* zirconium diboride [P6/mmm, hexagonal], lithium diffusion by exchange with a vacancy, substituting for Zr, as a complex with a vacant Zr site: PBEsol on r²SCAN geometries (remark: not checked against measurements; may not be converged with the cell's size; a lower, disordered structure isn't counted) Eb(solute–vacancy), with Eb > 0 for attraction -0.50 eV
* ZrF₄* + H* → ZrF₃* + HF* step on Al-terminated ZrAl₃(110) with the D0₂₃ structure: harmonic transition-state theory on RPBE//rev-vdW-DF2 log10 of the reverse rate constant in s⁻¹ at 300 °C, per site at unit coverages 7.9
* amorphous oxide of Ga and Zn in the atomic ratio 5:1, O atom (bonded to 3 Ga; 2.92 Å from the defect) at an O vacancy holding one H (charge +1; as H on metal; the missing O was bonded to 2 Ga and 1 Zn; nearest metals Ga at 1.6 Å, Zn at 2.3 Å, Ga at 2.8 Å, Ga at 2.8 Å and Ga at 3.2 Å): LAK on r²SCAN geometries (remark: such values missed their lab check; a learned potential made the glass) electric quadrupole coupling constant C_Q of the O-17 nucleus 5.42 MHz
* HZO [Pc, monoclinic], carbon replacing oxygen (C_O), polar orthorhombic phase, Hf and Zr in alternate (001) planes, charge +3, at a 4-fold site of O, C1 symmetry, local vibrational mode: the highest of 2: DFT-r2SCAN (remark: its lab check passed, but had no case like this) harmonic wavenumber 1052 cm⁻¹, harmonic LVM frequency (defect carbon as ¹³C instead of ¹²C) 1027 cm⁻¹
* the reactant complex of the gas-phase protolysis Sn(CH3O)2Cl2 + CH3OH → Sn(CH3O)3Cl + HCl, singlet: ωB97X-D3(BJ) H-Cl internuclear distance for the bond formed in going from reactants to products 3.48 Å, Mayer bond order of the H–Cl bond formed in the reaction 0.00
* hafnium monocarbide [Fm3̄m, cubic], iron diffusion by exchange with a vacancy, substituting for Hf, as a complex with a vacant Hf site: DFT-r2SCAN (remark: this method missed its lab check; a lower path may be missing) diffusion activation energy at constant vacancy concentration 3.27 eV
* monoclinic hafnia [P2₁/c, monoclinic], mercury replacing hafnium (Hg_Hf), charge -1, spin 1/2, about C1 symmetry, nucleus: Hg with 6 O at 2.12 to 2.40 Å, part of the defect, 2.21 Å from the atom with the most spin: DFT-HSE06 (remark: the isotropic part lacks core polarization) A_iso(¹⁹⁹Hg) -1758 MHz, anisotropic ¹⁹⁹Hg hyperfine constant b (A∥ = a + 2b) -116 MHz
* α-cristobalite SiO₂(101) surface with 4.9 single silanol groups per nm², band of the antisymmetric Si-O stretch of OH bonded to Si (one mode per cell) at the reacting site after the step Si-O-H* + HfCl4 → Si-O-HfCl3* + HCl (earlier: SiCl4 binds at O-H and loses Cl as HCl, then H2O replaces the grafted group's Cl with OH, releasing HCl (three times)), cell area 1.6 nm²: r²SCAN+rVV10 (remark: not checked against measurements; the product may have lower forms) infrared intensity I⊥ (per cell, field perpendicular to the surface plane) 11 km/mol
* hafnon (hafnium orthosilicate), phosphorus-lanthanum pair (P_Si–La_Hf), charge -2, atom: P with 3 O at 1.57 Å and 1 Si at 2.30 Å, part of the defect: HSE06 ΔSCF on r²SCAN geometries (remark: such values missed their lab check, which had only other elements) ΔEB(P 2p) relative to P_Si (q = +1) -3.18 eV
* α-aluminum oxide, cobalt in an interstitial position (Coᵢ), defect conc. 1E20/cm3, q = +1, 2 unpaired e⁻, directional avg., excl. free-carrier scattering: PBEsol (partly with r²SCAN force constants) + T-matrix and Boltzmann transport (remark: the same calculation in r2SCAN missed its lab check on dopants that give free carriers; the defect's scattering is probably a little low; leaves out scattering by the defect's spin or reorientation) phonon thermal conductivity at 300 K including only the defect's force-constant perturbation and not its mass 30.4 W/(m·K)
* O interstitial close to the Ge(001)/HfO₂ interface, 7.2 Å into the Ge from interface 2, the lower (001) face of Ge against HfO2, bonded to 2 Ge at charge 0: DFT-HSE06 (remark: one site in one model; shallow levels aren't counted) stable defect charge state q from VBM to CBM of Ge 0.00 e
* a-InGaZnO (In:Ga:Zn = 3:1:1), O atom (bonded to 2 In and 3 Zn at 2.06 to 2.49 Å), pristine, quenched model 8: HSE06 on r²SCAN geometries (remark: such values missed their lab check; a learned potential made the glass) electric quadrupole coupling constant C_Q of the O-17 nucleus -2.26 MHz
* nitrogen vacancy with an added hydrogen atom near the interface of Si₃N₄ deposited on the polar faces of GaN, at a depth of 3.9 Å in GaN, measured from interface 1 between its Ga face (0001) and Si₃N₄: TASK (remark: one site in one model; shallow levels aren't counted; the passivant doesn't stay bonded at the defect) most stable defect charge state with the Fermi energy at the valence-band maximum of GaN 2 e, stable defect charge state at EF = EC of GaN 0.00 e
* Cl on O's site in amorphous InGaZnO4, mean over sites: HSE06 + transition-state theory with r²SCAN prefactors (remark: a learned potential made the glass; not checked against measurements; a lower hop is often missed; one hop doesn't show how mobile it is) log10 of the Cl jump frequency per second via the lowest-barrier path, q = +1, at 100 °C -10.0, log10 of the Cl jump frequency per second via the lowest-barrier path, q = +1, at 250 °C -3.4, log10 of the Cl jump frequency per second via the lowest-barrier path, q = +1, at 400 °C 0.3
* solid Mn2(C9H20N3)2(hmds)2 (C9H20N3 has SMILES CCN(CC)C(=[N-])N(CC)CC), molecular crystal, space group P-1, 2 formula units per primitive cell: rev-vdW-DF2 (remark: the crystal's bond lengths may be wrong, to judge by measurements) average Mn–N bond length 1.979 Å, mean Mn–Mn distance across the bridging ligands 2.634 Å, shortest H···H contact between neighboring molecules 2.11 Å, closest approach of carbon and hydrogen atoms in different molecules 2.75 Å, shortest C···C contact between neighboring molecules 3.61 Å
* Mo(110) with a (2×1) half-layer of O in threefold hollows, band of the wag of NH2 bonded to Mo and N (one mode per cell) at the reacting site after the step N2H4 → NHNH2* + H* (N2H4 dissociates at a bond to H), cell area 1.1 nm²: r²SCAN+rVV10 (remark: such values missed their lab check in r2SCAN+rVV10; the product may have lower forms) harmonic wavenumber 1104 cm⁻¹, harmonic frequency of the deuterated isotopologue (D replacing H) 803 cm⁻¹
* reaction of H₃PO₄ in water that breaks the Si-O bond of Si(OH)₃-OSi(CH₃)₃ (cluster model of a silylated oxide or low-k film), 1 M etchant, 3 more waters treated explicitly, associative channel: ωB97M-V/SMD//B3LYP-D4 (remark: this method missed its lab check) effective activation Gibbs energy at 25 °C (maximum rise above the lowest preceding minimum, reactants included) 78.4 kJ/mol, decadic logarithm of the Eyring–Polanyi rate per bond in s⁻¹ at 25 °C with etchant at 1 mol dm⁻³ -0.9, log10 k_Eyring (second order, per bond, k in L mol⁻¹ s⁻¹, dilute limit, 25 °C) -0.9
* the gas-phase dissociation Fe(CO)4(PF3)⁻ → Fe(CO)3(PF3)⁻ + CO: ωB97M-V//ωB97X-D3(BJ) (remark: not checked against measurements; the double hybrid and the other functionals disagree; the ion is at best metastable) ΔE of dissociation at 0 K -0.06 eV
* the reaction AlH3(N(CH3)3)* → AlH3* + N(CH3)3* on Al-terminated γ-TiAl(110) precovered with 7.3 Br per nm², 1.37 nm² cell: optB88-vdW//rev-vdW-DF2 (remark: the same calculation in rev-vdW-DF2 missed its lab check on clean surfaces' barriers; the surface itself rearranges; the layer rearranges into a lower form than its reference; an adsorbed state may be short-lived; it may split as it lands; the layer has a lower arrangement that the search missed; the barrier may be too high, as the path starts above the reactants' lowest state; the saddle has no imaginary mode on a rigid slab; counts from the reactant's rearranged layer; the top may be too high, as its layer is in a higher form than the reactant's; may include a further rebuilding of the surface) barrier height from the adsorbed reactant to the transition state 1.21 eV
* m-zirconium dioxide, arsenic replacing oxygen (As_O), 3-fold Zr-coordinated O site, mean distance 2.09 Å, total magnetic moment 0 μB for q = +7 and 1 μB for q = +6: DD-r²SCAN (remark: it has rearranged away from the named sites; one charge is never the lowest (negative U); an unsure charge correction; such values missed their lab check) Eem for electron capture at q = +7 (vertical, if radiative) 1.11 eV, vertical optical ionization energy, electron to the conduction band, initial charge state +6 5.59 eV
* wurtzite Al0.67Sc0.33N with C on 4.17% of the anion sites and O on 4.17% of the anion sites, stress-free, one quasi-random Al32Sc16C2N44O2 cell, lowest unconstrained path found for polarization reversal in 48 formula units: r²SCAN+rVV10 average volume per cation in the transition-state structure 23.19 Å³, transition-state c/a ratio 1.489, calculated VBM–CBM gap (at the transition state) 2.41 eV
* rhombohedral LaAlO3 [R-3c], interstitial Fe: r²SCAN with HSE06 band edges (remark: a lower state may be missing) E_ZPL (hole capture, initial charge +1) 2.85 eV, lattice reorganization energy λ (h⁺ capture, initial q = +1) 0.85 eV, ⟨ħω⟩ (h⁺ capture, initial q = +1) 61 meV, lower-bound Huang-Rhys factor for capture of a hole by the defect with charge +1 14.0, classical activation energy for non-radiative capture of a hole by the defect with charge +1 1.17 eV, luminescence band width at 300 K for capture of a hole by the defect with charge +1 0.59 eV
* amorphous In-Ga-Zn oxide (In:Ga:Zn = 4:2:3), In atom (bonded to 6 O; 3.69 Å from the defect) at an O vacancy with one H 3.7 Å away (charge -1; as H on metal; the missing O was bonded to 1 In, 1 Ga and 2 Zn; the metals nearest to the vacant site are Zn at 1.6 Å, In at 2.0 Å, In at 2.2 Å, Zn at 2.3 Å and Ga at 3.0 Å): HSE06 on r²SCAN geometries (remark: such values missed their lab check, which had only other elements; a learned potential made the glass; it may ionize in a larger cell; metals trap two of the electrons, and in HSE06 such forms are almost never as stable as charge +1; the sign means little, as η is near 1) ¹¹⁵In NMR quadrupolar coupling parameter C_Q 108 MHz
* β-Ga2O3 [C2/m], Fe on Ga's site next to Si on Ga's site, charge +1, spin 5/2, on the Ga site with 4 O at a mean 1.84 Å and the Ga site with 6 O at a mean 2.00 Å, about Cs symmetry, nucleus: O with 3 Ga at 1.87 to 2.09 Å and 1 Fe at 2.12 Å, 2.12 Å from the atom with the most spin, mean of 2 alike: r²SCAN on HSE06 geometries eQV_zz/h at the ¹⁷O nucleus -2.45 MHz, integrated spin magnetization in the atom's Voronoi volume 0.080 electrons